Formula & Space group & Case & Method & Remark & Result \\
\hline
θ-alumina & C2/m, no. 12 & O monovacancy neighboring an O monovacancy & r²SCAN & v_O–v_O(+4) is lower with its parts further apart; v_O–v_O(+4) may not be converged & binding energy (positive if they attract) (v_O(+2) + v_O(+2) → v_O–v_O(+4)) -1.35 eV \\
rhombohedral LaAlO3 & R-3c & N on O's site next to N on O's site & PBE0 & - & binding energy (positive if they attract) (N_O(0) + N_O(+3) → N_O–N_O(+3)) 3.59 eV; binding energy (positive if they attract) (N_O(0) + N_O(+1) → N_O–N_O(+1)) 2.28 eV; binding energy (positive if they attract) (N_O(-1) + N_O(-1) → N_O–N_O(-2)) -0.20 eV \\
c-silicon & - & substitutional B neighboring substitutional Al & r²SCAN & - & binding energy (positive if they attract) (Al_Si(-1) + B_Si(-1) → Al_Si–B_Si(-2)) -0.25 eV \\
zirconium silicate & I4$_1$/amd, no. 141 & F at the O position neighboring F at the O position & PBE0 & the host may rearrange around F_O(-1) & binding energy (positive if they attract) (F_O(-1) + F_O(-1) → F_O–F_O(-2)) -0.47 eV \\
α-quartz silica & - & N at the O position neighboring F at the O position & PBE0 & - & binding energy (positive if they attract) (F_O(-1) + N_O(-1) → F_O–N_O(-2)) -0.65 eV \\
cubic diamond (carbon) & - & substitutional Ge neighboring substitutional As & r²SCAN & - & binding energy (positive if they attract) (As_C(0) + Ge_C(0) → As_C–Ge_C(0)) -1.94 eV \\
α-quartz germanium dioxide & P3$_1$21, no. 152 & Y at the Ge position neighboring Y at the Ge position & HSE06 & Y_Ge can rearrange into a lower defect; the host may rearrange around Y_Ge(+2); a lower state of Y_Ge(+2) may be missing & binding energy (positive if they attract) (Fermi level at the host's own trapped hole's level) -0.49 eV \\
β-gallium oxide & C2/m, no. 12 & O monovacancy neighboring Hf at the Ga position & HSE06 & Hf_Ga–v_O(+3) is lower with its parts further apart & binding energy (positive if they attract) (Hf_Ga(+1) + v_O(+2) → Hf_Ga–v_O(+3)) -1.14 eV \\
monoclinic hafnium oxide & - & C at the O position neighboring Ba at the Hf position & r²SCAN & the host may rearrange around Ba_Hf–C_O(+6); Ba_Hf–C_O(+6) may not be converged; the host may rearrange around Ba_Hf(0); the host may rearrange around C_O(+6); C_O(+6) may not be converged & binding energy (positive if they attract) (Ba_Hf(0) + C_O(+6) → Ba_Hf–C_O(+6)) 1.90 eV \\
2H-molybdenum disulfide & P6$_3$/mmc, no. 194 & Ta at the Mo position neighboring P at the S position & HSE06 & - & binding energy (positive if they attract) (P_S(-1) + Ta_Mo(-1) + 2 h⁺ → P_S–Ta_Mo(0)) -0.13 eV; binding energy (positive if they attract) (P_S(-1) + Ta_Mo(-1) + h⁺ → P_S–Ta_Mo(-1)) -0.24 eV \\